- thermal atomic layer deposition of Rh on Rh(211) using CpRh(CO)2 and H₂O, doses: 10 Pa for 2 s then 100 Pa for 10 s, with 5 s purges: a mean-field microkinetic model on optB88-vdW//rev-vdW-DF2 (worse than guessing on published processes) (remark: this model missed its lab check; every site acts as a step edge in the model; the precursor already loosens a ligand as it lands; the model has no sink for the precursor's carbon, so any that stays limits growth; no growth of Rh, with solid C favoured; that may be false, as this functional puts deposition too far uphill) net Rh GPC at 100 °C 0.00 atoms/nm², net Rh GPC at 200 °C 0.00 atoms/nm²